| Compound | Case | Method | Remark | Result |
|---|---|---|---|---|
| tetragonal (P42/nmc) phase of HfO2 doped with Yb on 6.25% of cation sites, with 1.56% of the O sites vacant for charge compensation | 0 GPa, Hf30Yb2O63 quasirandom supercell, single configuration | r²SCAN+rVV10 | - | mean Born effective charge of Yb 3.93 e; mean Born effective charge of Hf 5.25 e; mean Born effective charge of O -2.63 e |
| monoclinic (P21/c) Hf0.5Zr0.5O2 with Yb on 18.8% of the cation sites and compensating vacancies on 4.69% of the O sites | stress-free, one quasi-random Hf13Zr13Yb6O61 cell | r²SCAN+rVV10 | the monoclinic phase is strongly distorted | mean Born effective charge of Yb 3.85 e; mean Born effective charge of Hf 5.07 e; mean Born effective charge of Zr 5.13 e; mean Born effective charge of O -2.55 e |
| tetragonal (P42/nmc) phase of ZrO2 doped with Yb on 6.25% of cation sites, with 1.56% of the O sites vacant for charge compensation | 0 GPa, Zr30Yb2O63 quasirandom supercell, single configuration | r²SCAN+rVV10 | - | mean Born effective charge of Yb 3.96 e; mean Born effective charge of Zr 5.42 e; mean Born effective charge of O -2.71 e |